Within CCSD(T)//ωB97X-D3(BJ), the gas-phase dissociative electron attachment e⁻ + SiH2(SMe2) → SiH(SMe2) + H⁻ (remark: not checked against measurements) is found to have a thermochemical threshold energy at 0 K of 2.52 eV.
RuCp2 adsorbed on α-cristobalite SiO2(101) with 2.4 OSiMe3 and 2.4 OH per nm² (non-dissociative adsorption, θ = 0.61 nm⁻²) was studied in r²SCAN+rVV10 (remark: not checked against measurements; one of several forms of this termination), where its adsorption energy (negative if bound) equals -0.49 eV.
Within DFT (PBEsol), the band of the symmetric N-H stretch of NH2 bonded to Si (the higher in wavenumber of 2 such; one mode per cell) at the reacting site after the step N-H* + MoO2Cl2 → N-MoO2Cl* + HCl on NH$_{2}$/H-terminated Si(100)-(2×1) (one of each per dimer, all NH$_{2}$ on the same side of the dimer row) (1.2 nm² surface cell) (remark: the product may have lower forms) is found to have a harmonic wavenumber of 3421 cm-1.
Within optB88-vdW//rev-vdW-DF2, CH$_{3}$ adlayer/MoSi$_{2}$(10-11) (hexagonal phase, Si-terminated) (supercell area of 1.07 nm²) (remark: not checked against measurements) is found to have a mean adsorption energy per adsorbate (negative if bound) (0.9 per nm²) of -2.43 eV, a mean adsorption energy per adsorbate (negative if bound) (2.8 per nm²) of -2.38 eV, a mean adsorption energy per adsorbate (negative if bound) (3.7 per nm²) of -2.36 eV and a mean adsorption energy per adsorbate (negative if bound) (5.6 per nm²) of -2.31 eV.
Within HSE06 on r²SCAN+rVV10 geometries, a freestanding (110)-oriented HfO$_{2}$ thin film 8 cation layers thick, cut from the ferroelectric orthorhombic Pca2_1 phase (peroxide-type oxygen adsorption on both sides, 1 O per side per 36 Å² cell, polar c-axis) (remark: not checked against measurements; the k-mesh can miss a band edge) is found to have an electron affinity (from the bulk band edge, face with the higher vacuum level) of 3.21 eV and an electron affinity (from the bulk band edge, face with the lower vacuum level) of 1.26 eV.
An O atom (neighbours In at 2.06 Å (which has 6 O), In at 2.07 Å (5 O), In at 2.23 Å (6 O)) in amorphous In2O3 (defect-free, quenched sample 4) was studied in r²SCAN ΔSCF (remark: not checked against measurements; a learned potential made the glass), where its core-level O 1s binding-energy shift (relative to its element's mean in the defect-free film) equals -0.27 eV.
Within r²SCAN+rVV10, one NH3 molecule in amorphous SiO2 with one OH group to six Si (modelled as Si36O75H6) (at one cell's bottleneck, in a ring of 11 Si and 11 O atoms, centred 2.04 Å from the nearest atom of the undisturbed glass, closest contact H to O 2.18 Å) (remark: the glass is a bond-switching model; one of the path's saddles is unconfirmed, so the barrier may be too low; a lower path may be missing) is found to have a length of the hop over the barrier of 2.6 Å, a largest net move of an atom of the glass in the hop over the barrier of 1.5 Å, a barrier of that single hop from its shallower side (at coarser settings) of 0.18 eV and a barrier of that single hop from its deeper side (at coarser settings) of 0.25 eV.
the gas-phase ion-pair formation e⁻ + SrH2 → SrH⁺ + H⁻ + e⁻ was studied in CCSD(T)//ωB97X-D3(BJ) (remark: not checked against measurements), where its thermochemical threshold energy at 0 K equals 6.94 eV.
hydrolytic Si–O cleavage facilitated by aqueous H$_{2}$PO$_{4}$⁻ in a SiF$_{3}$-OSi(OH)$_{3}$ cluster representing SiO$_{2}$ (with 3 extra explicit water molecules and 1 M etchant, via an associative route) was studied in r²SCAN-D4/SMD//B3LYP-D4 (remark: this method missed its lab check; a lower path may exist), where its Gibbs energy barrier at 25 °C (largest rise from the reactants or any minimum reached first) equals 49.7 kJ/mol and its log10 of the Eyring rate per bond in s⁻¹ (25 °C, 1 mol/L of etchant) equals 4.1.
Within rev-vdW-DF2, CH$_{2}$CCHC/Ru(0001) is found to have a net Bader charge on the adsorbate of -0.89 e, a work function change on adsorption (one adsorbate per 1.02 nm²) of -0.33 eV and a highest harmonic wavenumber of the adsorbate of 3017 cm-1.
the Si–W pair (neutral atoms, isolated) (lowest state found, head-on (180° c.m. scattering), c.m. energies) was studied in scalar-relativistic MP2 (remark: not checked against measurements), where its distance of closest approach (at 300 eV) equals 0.795 Å.
Chlorine incorporated on the phosphorus sublattice in zinc-blende BP (F-43m) was studied in HSE06 hybrid DFT, where its transition level above valence band (+2/+1) equals 0.75 eV, its transition level below conduction band (+2/+1) equals 1.21 eV, its transition level above valence band (+1/0) equals 1.38 eV and its transition level below conduction band (+1/0) equals 0.58 eV.